Calculated properties

HISS gives a near-interface N vacancy complexed with 2 F atoms for Si3N4 on the polar faces of Al0.25Ga0.75N (1.4 Å inside Al0.25Ga0.75N from interface 1, where its (0001) metal face meets Si3N4) (remark: one site in one model; a metastable level in HSE06; the same calculation in HSE06 missed its lab check) a +1/0 CTL relative to the Al0.25Ga0.75N VBM of 4.07 eV and a 0/-1 CTL relative to the Al0.25Ga0.75N VBM of 3.18 eV. HISS predicts that O on N's site with added H near the interface of Al2O3 on Al0.25Ga0.75N(0001) (3.6 Å from the Al2O3/Ga-face Al0.25Ga0.75N(0001) interface (interface 1), on the Al0.25Ga0.75N side) (remark: one site in one model; the same calculation in HSE06 missed its lab check) has a +2/0 CTL relative to the Al0.25Ga0.75N VBM of 2.72 eV. DFT (r2SCAN) predicts that an O vacancy plus F close to the interface between SiO2 and a polar face of Al0.25Ga0.75N (interface 1, a-SiO2 on the metal face of Al0.25Ga0.75N(0001), 1.0 Å into the SiO2) (remark: one site in one model; the same calculation in HSE06 missed its lab check) has a +1/-1 CTL relative to the Al0.25Ga0.75N VBM of 2.90 eV.